First-principles data

crystal; symmetry; theory; remark; ΔE_mix vs. R-3c La2O3 and R-3c Sc2O3 [meV per atom]
rhombohedral LaScO3; R3c; LDA; doubtful: the cell and its end members may not have kept one structure; -90.66